r2SCAN gives the (0 0 1) intermetallic Co4Ni5 surface in No. 139 (3.5 Å film) a net magnetic moment of 1.36 μB per atom.
TPSS gives Zn on the Mg site in MgBeSn2P4 (magnesium beryllium tin phosphide) in No. 82 (1 in 4) (remark: doubtful: it includes the strain energy of another functional's geometry) a substitution energy of 0.67 eV.
r2SCAN predicts that MgTaVO6 (magnesium tantalum vanadium oxide) in No. 8 has a volume of 11.7 Å³ per atom.
rev-vdW-DF2+U predicts that a (110)-oriented film of K2NiO2 (potassium nickel oxide) (about 11 Å thick, with Co for the outermost Ni) has a net magnetic moment of 0.50 μB per atom.
r2SCAN+SOC gives the (010) surface of ZrMoSi in Pnma (5.2 Å film) a work function of 3.95 eV.
PBEsol predicts that BaAlAsPO8 in P3m1 has a bulk modulus of 76 GPa.
r2SCAN gives In on the Hg site in Cu2HgSiSe2Te2 in No. 42 (1 in 4) a substitution energy of -0.06 eV.
r2SCAN predicts that the (0001) intermetallic Ca2IrZn6 surface in No. 164 (11.9 Å film) has a work function of 4.03 eV.